Simulation summary

cubic palladium ditelluride (PdTe2) in No. 205, pressurized to 4 GPa by DFT (PBEsol) -> reflectivity R(λ = 589 nm) 61.95 %, 589 nm refractive index 2.873, extinction coefficient k at 589 nm 3.899, extinction coefficient k at 193 nm 1.883
tetragonal carbon disulfide (CS2) in No. 136, pressurized to 1.5 GPa by HISS -> electron effective mass m* 0.80 m_0
orthorhombic sodium tantalate (NaTaO3) in No. 63 by r2SCAN meta-GGA (remark: doubtful) -> harmonic average of the effective mass of holes over crystal directions 1.764 m_0
orthorhombic Mg4 N2 Se1 in No. 63 by DFT (PBEsol) -> electron effective mass m* 0.14 m_0
trigonal As2 Sn2 Te5 in No. 164, P-3m1 site ordering, fraction of unlike pairs = 14% by DFT-LDA (remark: doubtful: it includes the strain energy of another functional's geometry) -> energy relative to the P-3m1 ordering with 29% unlike pairs 1.492 meV/atom
orthorhombic Bi1 F6 N1 O2 in No. 65 by PBE0 -> calculated band gap 6.01 eV
triclinic As2 S7 in No. 2 by HSE06+D3(BJ) -> calculated band gap 2.01 eV
BaSrO4 in C2/m by PBEsol+D3(BJ) -> Hill-averaged shear modulus GH 31.93 GPa, modulus of elasticity (Hill average) 82.30 GPa, ν_VRH 0.289, vL (polycrystal) 4.497 km s⁻¹, transverse acoustic velocity vT in polycrystalline form 2.450 km s⁻¹
B2 HfRu in No. 221, under uniaxial strain of +3% in the [111] direction, other dimensions fixed by r2SCAN meta-GGA -> min. optical phonon freq. at Γ (imag. as negative) 150.4 1/cm
monoclinic C3 Mo1 Nb1 Ti2 in No. 8 by DFT (PBEsol) -> average Mo-site bond length (4 nearest neighbors) 2.112 angstrom
orthorhombic Cd1 Hg1 Mg1 Te4 Zn1 in No. 25, uniaxial [010] strain of +2% by HSE12s -> calculated band gap 1.50 eV
hexagonal Al2 Ba1 Ga2 O7 in No. 176, pressurized to 6 GPa by HSE06+BSE -> real part of the complex refractive index at 589 nm with excitonic effects 1.869